- Al5Co2(0001) surface [P6_3/mmc]: RPBE adsorption energy of Cl by RPBE -1.91 eV, adsorption energy of OH by RPBE -1.57 eV, adsorption energy of Cl less that of OH by RPBE -0.34 eV
- AlRuU(0001) surface [P-62m]: RPBE adsorption energy of Cl by RPBE -2.33 eV, adsorption energy of OH by RPBE -1.64 eV, adsorption energy of Cl less that of OH by RPBE -0.69 eV
- Co2Al9 [P21/c], (111) surface: RPBE adsorption energy of Cl by RPBE -1.64 eV, adsorption energy of OH by RPBE -1.43 eV, adsorption energy of Cl less that of OH by RPBE -0.21 eV
- AlBBe(110) surface [F-43m]: RPBE adsorption energy of Cl by RPBE -1.71 eV